Simulation summary

When InBN2 in P3m1 is calculated with MACE-MPA-0 (machine-learned potential), the elastic stiffness c11 is 74.46 GPa, the elastic stiffness c12 is 313.8 GPa, the elastic stiffness c13 is 94.02 GPa, the elastic stiffness c33 is 472.7 GPa, the elastic stiffness c44 is 71.82 GPa and the largest normal-mode wavenumber at the simulation cell's Brillouin-zone center is 1050 1/cm.

We ran PBEsol on CoNiAsP in No. 156 (1 + 1 superlattice) and found that its electronic density of states near the Fermi level (within about 0.4 eV) is 0.636 states/eV per atom.